We ran r2SCAN molecular dynamics on the recoil ejection of MoBr from the surface of Br-modified Mo(110) (7.2 Br nm⁻² added to the bare surface) (MoBr kicked as a unit along the outward surface normal, shared ligands included, bound by 10 Mo-Mo, 1 Mo-Br and 2 Br-Mo bonds, Mo 2.07 Å below the topmost atom, 0.84 nm² supercell, T = 0 K, one 11.04 eV recoil trajectory) and found that its Δz of MoBr at 164.98 fs is 3.54 Å, its Δz of MoBr at 207.86 fs is 4.00 Å, its Δz of MoBr at 269.58 fs is 4.51 Å and its Δz of MoBr at 364.18 fs is 5.01 Å.